First-principles data

Within r2SCAN+rVV10, a Fe(110) [Im-3m]/HfSi(001) [Pnma] stack is found to have an interface separation energy of 3.50 J m-2, a closest atomic contact across the interface of 2.27 angstrom and a Φ(Fe) − Φ(HfSi) of 1.16 eV.

Within r2SCAN+rVV10 with HSE06 band edges, the YOF(0001) [R-3m]/NaYS2(0001) [R-3m] heterointerface is found to have a valence band offset ΔE_v (positive if lower in NaYS2) of -1.92 eV and a conduction band offset ΔE_c (positive if lower in NaYS2) of 1.56 eV.

Within r2SCAN+rVV10, a Cs2PaF7(001) [C2/c]/RbAlF4(111) [P4/mbm] stack is found to have an interface separation energy of 0.616 J m-2, a closest atomic contact across the interface of 1.87 angstrom and a dipole potential step across the interface of -1.42 eV.

a La2Si2O7(100) [P21/c]/CaBr2(100) [Pnnm] stack was studied in r2SCAN+rVV10, where its interface separation energy equals 0.704 J m-2, its closest atomic contact across the interface equals 2.22 angstrom and its dipole potential step across the interface equals -3.22 eV.

Within r2SCAN+rVV10, a CaZrO3(010) [Pnma]/SrP(10-10) [P-62m] stack, coincidence cell 2 is found to have an interface separation energy of 1.27 J m-2, a closest atomic contact across the interface of 2.37 angstrom and a dipole potential step across the interface of 0.137 eV.

Within r2SCAN+rVV10 with HSE06 band edges, the GeSe(100) [Pnma]/InPO4(001) [Cmcm] heterointerface is found to have a valence band offset ΔE_v (positive if lower in InPO4) of 2.75 eV and a conduction band offset ΔE_c (positive if lower in InPO4) of -0.450 eV.

a (211)-oriented cubic ordered ZnTe0.125Se0.875 surface [F-43m, cubic] was studied in r2SCAN meta-GGA (remark: may be polar), where its γ_surf equals 0.69 J m-2.

F-43m BP(110) on P42/mmc PtS(101) was studied in r2SCAN+rVV10, where its interface separation energy equals 1.35 J m-2, its closest atomic contact across the interface equals 1.93 angstrom and its dipole potential step across the interface equals -0.0937 eV.